Compound & Functional & Remark & GBE [J/m^2] & Interfacial excess volume per unit area [Å] \\
\hline
the Σ5 (210)[001] symmetric tilt grain boundary in CsCl-type RuAl & DFT (r2SCAN) & not checked against measurements & 1.198 & 0.22 \\